Within r²SCAN, Cu5Zn in C2/m is found to have a C_abs/V of a small sphere in water (400–700 nm) of 30 μm²/μm³ and a C_abs/V of a small sphere in water (700–1350 nm) of 0.62 μm²/μm³.
Within r²SCAN, LaAgSn2 in Cmcm is found to have a C_abs/V of a small sphere in water (400–700 nm) of 16 μm²/μm³ and a C_abs/V of a small sphere in water (700–1350 nm) of 4.9 μm²/μm³.
Within r²SCAN, Mn4ZnInC2 in P-6m2 is found to have a C_abs/V of a small sphere in water (400–700 nm) of 13 μm²/μm³ and a C_abs/V of a small sphere in water (700–1350 nm) of 5.1 μm²/μm³.
Y5Te in P4/mmm was studied in r²SCAN, where its C_abs/V of a small sphere in water (400–700 nm) equals 22 μm²/μm³ and its C_abs/V of a small sphere in water (700–1350 nm) equals 6.8 μm²/μm³.